DFT results

HSEsol run on Sc4TiN5 (I4/mmm), (110) surface, 4.4 Å film (remark: doubtful: it includes the strain energy of another functional's geometry) finished: surface energy per unit area = 1.47 J/m²
v2-sregTM run on ScRuGa5 (P4/mmm), Ta substituting for Sc, 1 in 4 finished: DOS within ~0.4 eV of EF = 0.369 states/eV per atom